{"formula": "SiFI(a) → SiI(a) + F(a) on CoSi2(110)-Co/Si", "xc": "harmonic transition-state theory on optB88-vdW//rev-vdW-DF2", "remark": "the same calculation in rev-vdW-DF2 missed its lab check on barriers", "log₁₀ of the forward rate constant k_f (s⁻¹) at 200 °C": 3.9, "log₁₀ of the forward rate constant k_f (s⁻¹) at 300 °C": 5.4, "log₁₀ of the forward rate constant k_f (s⁻¹) at 400 °C": 6.5, "300 °C reverse rate constant per site at unit coverages, log10(k/s⁻¹)": 5.2}